{"compound": "AgAuCu₆In₄", "space_group": "P3m1", "method": "r2SCAN meta-GGA", "reflectance at 589 nm [%]": 66.77, "refractive index at 589 nm": 2.432, "extinction coefficient at 589 nm": 4.183, "extinction coefficient at 193 nm": 1.842}
{"compound": "Bi₅Hf₃In", "space_group": "P6/mmm", "method": "DFT (PBEsol)", "volume [Å³ per atom]": 29.9}